Calculated properties

monoclinic Re₂N₃F₃ (C2, No. 5)
functional: r²SCAN+rVV10
remark: doubtful
N(E) within ~0.2 eV of E_F: 0.104 states/eV per atom

ZrTaSnSe6 (P3m1), +1% uniaxial strain along [11-20], other dimensions held
functional: rev-vdW-DF2
N(E) within ~0.2 eV of E_F: 0.310 states/eV per atom
E_strained − E_unstrained: 0.820 meV per atom
uniaxial stress (tension positive): 1.101 GPa

tetragonal V₃B₂ (P4/mbm, No. 127)
functional: DFT (r2SCAN)
N(E) within ~0.2 eV of E_F: 0.331 states/eV per atom

tetragonal Fe₂GdSi₂ (I4/mmm, No. 139)
functional: DFT (PBEsol)
N(E) within ~0.2 eV of E_F: 0.925 states/eV per atom
spin polarisation of the electronic states near the Fermi level: 1.88 %
largest local spin magnetic moment μ_spin: 6.810 Bohr magnetons

ZrN (P63/mmc), +1.5% biaxial strain in the (0001) plane
functional: DFT (LDA)
N(E) within ~0.2 eV of E_F: 0.244 states/eV per atom
E_strained − E_unstrained: 9.944 meV per atom
mean in-plane stress (negative in compression): 9.108 GPa

tetragonal WVO₅ (I4mm, No. 107), constrained to the HfWO₅ lattice
functional: DFT (PBEsol)
N(E) within ~0.2 eV of E_F: 0.369 states/eV per atom
spin polarisation of the electronic states near the Fermi level: 79.71 %
largest local spin magnetic moment μ_spin: 0.698 Bohr magnetons

orthorhombic PdPtSi₂ (Pmc2₁, No. 26)
functional: DFT (PBEsol)
N(E) within ~0.2 eV of E_F: 0.240 states/eV per atom

orthorhombic TiWSi₂ (Imm2, No. 44), ε_[001] = +1%, uniaxial
functional: revPBE
N(E) within ~0.2 eV of E_F: 0.369 states/eV per atom
avg. Fermi velocity v_F: 5.045 10⁵ m/s

D022 tantalum trialuminide (I4/mmm, No. 139)
functional: LDA (VWN)
N(E) within ~0.2 eV of E_F: 0.156 states/eV per atom
avg. Fermi velocity v_F: 3.456 10⁵ m/s

tetragonal SnTaBa₂O₆ (P4/mmm, No. 123)
functional: DFT (PBEsol)
N(E) within ~0.2 eV of E_F: 0.067 states/eV per atom

CrB-type ScSi (Cmcm)
functional: DFT (r2SCAN)
N(E) within ~0.2 eV of E_F: 0.479 states/eV per atom
avg. Fermi velocity v_F: 4.588 10⁵ m/s
melting temperature T_m: 2114 K
measured: melting point = 1785 °C, or 2058 K (possibly incongruent)

cubic SnAgCo₂ (Fm-3m, No. 225)
functional: RPBE
remark: not the ground state
N(E) within ~0.2 eV of E_F: 1.399 states/eV per atom
avg. Fermi velocity v_F: 2.562 10⁵ m/s
spin polarisation of the electronic states near the Fermi level: -65.30 %
largest local spin magnetic moment μ_spin: 1.116 Bohr magnetons

monoclinic selenium (C2/m, No. 12), at 6 GPa
functional: r²SCAN+D3(BJ)
remark: doubtful: the k-mesh, or the interpolation on it, may be too coarse
N(E) within ~0.2 eV of E_F: 0.082 states/eV per atom

SnSi4CGe4 (R3m)
functional: GFN1-xTB (tight binding)
N(E) within ~0.2 eV of E_F: 0.142 states/eV per atom

cubic In₂Cu (Fm-3m, No. 225), constrained to the AuIn₂ lattice
functional: DFT (r2SCAN)
N(E) within ~0.2 eV of E_F: 0.367 states/eV per atom
avg. Fermi velocity v_F: 12.49 10⁵ m/s

tetragonal CrCuBaYO₅ (P4mm, No. 99)
functional: LDA+U
N(E) within ~0.2 eV of E_F: 0.161 states/eV per atom
spin polarisation of the electronic states near the Fermi level: 31.95 %
largest local spin magnetic moment μ_spin: 2.755 Bohr magnetons

L10 RhTi, (001)-plane biaxial strain: +2.4%
functional: rSCAN
N(E) within ~0.2 eV of E_F: 1.196 states/eV per atom
avg. Fermi velocity v_F: 3.657 10⁵ m/s

CoB (Pnma)
functional: DFT (PBE)
remark: doubtful
N(E) within ~0.2 eV of E_F: 0.210 states/eV per atom

hcp magnesium metal (P6₃/mmc, No. 194)
functional: DFT (r2SCAN)
N(E) within ~0.2 eV of E_F: 0.386 states/eV per atom

hexagonal ScY (P-6m2, No. 187), (0001)-plane biaxial strain: -1.2%
functional: DFT (PBE)
N(E) within ~0.2 eV of E_F: 1.990 states/eV per atom
avg. Fermi velocity v_F: 2.268 10⁵ m/s
E_strained − E_unstrained: 2.596 meV per atom
mean in-plane stress (negative in compression): -1.217 GPa

tetragonal Ga₂HfCo₂ (I4/mmm, No. 139)
functional: r²SCAN+rVV10
N(E) within ~0.2 eV of E_F: 0.452 states/eV per atom

InAlPBi (R3m), -4.5% biaxial strain in the (0001) plane
functional: DFT (PBEsol)
N(E) within ~0.2 eV of E_F: 0.088 states/eV per atom
E_strained − E_unstrained: 43.54 meV per atom
mean in-plane stress (negative in compression): -5.654 GPa

orthorhombic ordered Ta₀.₅Nb₀.₅O₂ (Cmmm, No. 65)
functional: DFT (PBE)
N(E) within ~0.2 eV of E_F: 0.463 states/eV per atom

trigonal ordered Al₀.₅In₀.₅As (P-3m1, No. 164), at 1 GPa
functional: optB88-vdW
N(E) within ~0.2 eV of E_F: 0.455 states/eV per atom

tetragonal Ag₂ZrBaSb₄ (P4mm, No. 99)
functional: DFT (r2SCAN)
N(E) within ~0.2 eV of E_F: 0.341 states/eV per atom

TaAlN2 (P-3m1)
functional: DFT (PBEsol)
N(E) within ~0.2 eV of E_F: 0.220 states/eV per atom
avg. Fermi velocity v_F: 5.159 10⁵ m/s

tetragonal Ru₂TiTa (P4/mmm, No. 123), (100)-plane biaxial strain: -1.5%
functional: DFT (PBEsol)
N(E) within ~0.2 eV of E_F: 0.766 states/eV per atom
E_strained − E_unstrained: 7.134 meV per atom
mean in-plane stress (negative in compression): -4.512 GPa

cubic Sn₇C (P-43m, No. 215)
functional: DFT (PBE)
N(E) within ~0.2 eV of E_F: 0.370 states/eV per atom

trigonal Nb₂HfCN₂ (P3m1, No. 156)
functional: DFT (LDA)
N(E) within ~0.2 eV of E_F: 0.404 states/eV per atom

monoclinic Mo₃Nb₂ (C2/m, No. 12), uniaxial ε_[100] = +2%, ε_⊥ = 0
functional: DFT (r2SCAN)
N(E) within ~0.2 eV of E_F: 0.539 states/eV per atom
E_strained − E_unstrained: 6.228 meV per atom
uniaxial stress (tension positive): 5.961 GPa

TiHfCN (R3m), +2.25% shear strain between [1-100] and [0001]
functional: WC
N(E) within ~0.2 eV of E_F: 0.299 states/eV per atom
avg. Fermi velocity v_F: 6.660 10⁵ m/s
E_strained − E_unstrained: 3.481 meV per atom
τ: 4.554 GPa

tetragonal NbTiN₂ (P4/mmm, No. 123), ε_[110] = +0.5%, uniaxial
functional: rev-vdW-DF2
N(E) within ~0.2 eV of E_F: 0.463 states/eV per atom
avg. Fermi velocity v_F: 7.865 10⁵ m/s
E_strained − E_unstrained: 0.476 meV per atom
uniaxial stress (tension positive): 3.064 GPa